First-principles data

r2SCAN+rVV10 gives P3121 Te(10-10) on I41/amd HfSiO4(100) a work of separation of 0.40 J m⁻², a shortest interfacial contact distance of 3.05 Å and an interface dipole of -0.89 eV.

r2SCAN+rVV10 predicts that I-42d ZnGeP2(110) on F-43m CuCl(110) (remark: this method missed its lab check) has a valence band lineup (film measured from the substrate) of -0.50 eV and a conduction band lineup (film measured from the substrate) of 0.01 eV.

r2SCAN meta-GGA gives Bi/ZnS(001) an interfacial energy per unit area (γ_int) of 0.86 J m⁻².

r2SCAN with HSE06 band edges gives CaMg2 on GaN(10-10) (remark: this method failed its lab check) a ΦBn of 1.42 eV and a ΦBp of 1.73 eV.

r2SCAN+rVV10 gives the rhombohedral LiPb(10-11)/h-YInO3(10-10) interface a shortest interfacial contact distance of 1.77 Å and an interface dipole of -0.38 eV.

r2SCAN+rVV10 gives Pt(111) on Y2SiO5(001) (X2 oxyorthosilicate structure) (remark: this method failed a lab check: a work of adhesion's change between two substrates) a work of separation of 1.13 J m⁻², a work of adhesion Wad (at most 2γ_metal) of 1.13 J m⁻² and a contact angle θ of 118 degrees.

HSE06+SOC gives AlAs0.9375P0.0625/Al0.75Ga0.25As on GaAs(001) a conduction band lineup (second layer measured from the first layer) of 0.157 eV, a valence band lineup (first layer measured from the second layer) of -0.183 eV, a calculated bandgap of the first layer of 1.987 eV and a calculated bandgap of the second layer of 1.961 eV.

r2SCAN+rVV10 predicts that Ta(110) on ZrO2(001) (baddeleyite structure) has an interfacial distance of 1.38 Å.

HSE06+SOC gives InP/InAs0.125P0.875 on InAs0.125P0.875(001) a conduction band lineup (second layer measured from the first layer) of -0.056 eV, a valence band lineup (first layer measured from the second layer) of -0.061 eV, a calculated bandgap of the first layer of 1.343 eV and a calculated bandgap of the second layer of 1.227 eV.

r2SCAN+rVV10 gives Ag(111) on Ta-terminated TaN(0001) (tungsten carbide structure) a work of separation of 3.69 J m⁻², a work of adhesion Wad (at most 2γ_metal) of 2.48 J m⁻², a contact angle θ of 0 degrees and an interfacial distance of 2.35 Å.

r2SCAN+rVV10 with HSE06 band edges predicts that Rh(111) on Sn-terminated SrSnO3(010) (orthorhombic perovskite structure) has a ΦBn of 1.19 eV.

r2SCAN meta-GGA gives the a-ZrO2/Mg3Zn interface (remark: a learned potential made the glass; this method failed a lab check: effective work function on HfO₂) an eWF of 3.525 eV.

r2SCAN with HSE06 band edges predicts that NbGa3/AlGaN2(0001) (remark: this method failed its lab check) has a ΦBn of 2.18 eV and a ΦBp of 2.00 eV.

r2SCAN+rVV10 with HSE06 band edges gives an orthorhombic PdGe(011)/orthorhombic Sr2PdO3(001) stack (remark: this method failed a lab check: a barrier's change between two metals on one substrate) a ΦBn of 0.46 eV and a ΦBp of 1.57 eV.

r2SCAN with hybrid band edges predicts that the a-Hf0.7Mg0.3O1.24N0.31/SiGe heterojunction (remark: a learned potential made the glass; this method failed its lab check) has a conduction band lineup (insulator measured from the semiconductor) of 1.957 eV and a valence band lineup (semiconductor measured from the insulator) of 1.932 eV.

r2SCAN+rVV10 gives the bcc Na(110)/tetragonal ZnGeP2(100) interface (remark: this method failed a lab check: work of separation) a work of separation of 1.18 J m⁻².